When H-decorated O vacancy near the interface of amorphous SiO2 on amorphous InGaZnO4 (interface model 2) (5.7 Å into the amorphous SiO2 from interface 2) is calculated with HSE06 (remark: one site in one model; one charge is only metastable; this method missed its lab check), the +1/0 trap level above the valence band edge of amorphous InGaZnO4 is 3.85 eV, the +1/-1 trap level above the valence band edge of amorphous InGaZnO4 is 3.77 eV and the 0/-1 trap level above the valence band edge of amorphous InGaZnO4 is 3.69 eV.
We ran r2SCAN on an O vacancy with added N near the interface of amorphous Al2O3 on amorphous InGaZnO4 (0.6 Å into the amorphous Al2O3 from interface 1) (remark: one site in one model; the glass itself may hold the carrier; a lower electronic state wasn't relaxed; includes a wider rearrangement of the stack; the same calculation in HSE06 missed its lab check) and found that its +3/+2 trap level above the valence band edge of amorphous InGaZnO4 is 0.51 eV.